α-quartz O2Si, +3% strain along [0001], no Poisson relaxation by DFT (PBEsol) → electron effective mass m* 3.30 m0 [lab value: O2Si (amorphous): electron mass = 0.5 m_e (film, tunnelling effective mass, thermally grown thin oxide, Fowler-Nordheim tunnelling)]
chalcopyrite As2SiZn by GLLB-SC → electron effective mass m* 0.37 m0
O9Pb3SnZr2 (space group Cm, no. 8) by DFT (PBEsol) (remark: doubtful) → electron effective mass m* 0.36 m0
Ni3O6W (space group R3, no. 146) by DFT (PBEsol) (remark: doubtful) → electron effective mass m* 2.19 m0
6H-SiC (space group P63mc), +0.5% uniaxial strain along [11-20] by GFN1-xTB (tight binding) (remark: doubtful) → electron effective mass m* 0.61 m0 [lab value: unstrained SiC (6H, P63mc): electron mass = 0.61 m_e]
Al3GaO6 (space group Cm, no. 8), uniaxial [100] strain of +2% by WC → electron effective mass m* 0.34 m0
CdO3Sn (space group C2/m, no. 12), +2% isotropic strain within the (010) plane by DFT (LDA) → electron effective mass m* 0.11 m0
FLi (space group Fm-3m, no. 225) by GLLB-SC → electron effective mass m* 0.91 m0
trirutile-type MgO6Ta2 by DFT (PBE) → electron effective mass m* 1.57 m0
Al2AsGa4P5 (space group Pmm2, no. 25), -1.5% strain along [010], no Poisson relaxation by DFT (r2SCAN) → electron effective mass m* 0.38 m0
HfO6Pb2Ti (space group P4/mmm, no. 123) by revPBE (remark: doubtful) → electron effective mass m* 0.76 m0
B2NP (space group P-6m2, no. 187), under 1 GPa pressure by PBE+D3(BJ) → electron effective mass m* 0.10 m0
CdMnSeTe (space group Cm, no. 8) by DFT (PBE) → electron effective mass m* 0.15 m0
GeO8Si3 (space group Immm, no. 71) by optB88-vdW → electron effective mass m* 0.42 m0
CdMg3O4 (space group Cm, no. 8) by GLLB-SC → electron effective mass m* 0.41 m0
Li2NbO6Ta (space group R3, no. 146) by DFT (PBEsol) (remark: doubtful) → electron effective mass m* 1.24 m0
SeTeZn2 (space group P3m1, no. 156) by TASK → electron effective mass m* 0.18 m0
Li2GeMoO6 (space group R-3), at 2 GPa by optB88-vdW (remark: doubtful) → electron effective mass m* 1.58 m0
AlN4ScY2 (space group P-42m, no. 111) by DFT (PBE) → electron effective mass m* 0.35 m0
B4LaO12Sc3 (space group R32, no. 155), keeping the LaFe3B4O12 lattice by DFT (PBEsol) (remark: doubtful) → electron effective mass m* 3.11 m0
Ge5Si (space group Imm2, no. 44), +1.5% biaxial strain in (001), no Poisson relaxation by GFN1-xTB (tight binding) (remark: doubtful: the gap is so narrow that the bands may be inverted) → electron effective mass m* 0.01 m0
AlIn2Ga3N6 (space group Cm), +1.5% uniaxial strain along [100] by WC → electron effective mass m* 0.12 m0
AlN4Sc2Y (space group Cm, no. 8) by DFT (PBE) (remark: doubtful: the gap is so narrow that the bands may be inverted) → electron effective mass m* 0.26 m0
CdMg3S3Se3Zn2 (space group P31m, no. 157), +2.4% strain along [0001], no Poisson relaxation by DFT (PBEsol) → electron effective mass m* 0.15 m0